Calculated properties

When Mg2ZnS3 in Cmc21 is calculated with HSEsol, the magnetic moment is 0.0 μB/atom.